DFT results

CsMo(SO4)2 (#147)
functional: r²SCAN+U shifted to the HSE06 gap
direct-transition absorption onset at α = 1 × 10⁴ cm⁻¹: 4.77 eV
theoretical energy difference ΔE (absorption onset minus band gap): 0.82 eV
direct-transition absorption onset at α = 10 × 10⁴ cm⁻¹: 6.19 eV
direct absorption coefficient at 589 nm: 0.00 per μm
maximum theoretical PV efficiency for a 0.5-micrometer-thick absorber (direct absorption only): 0.0 %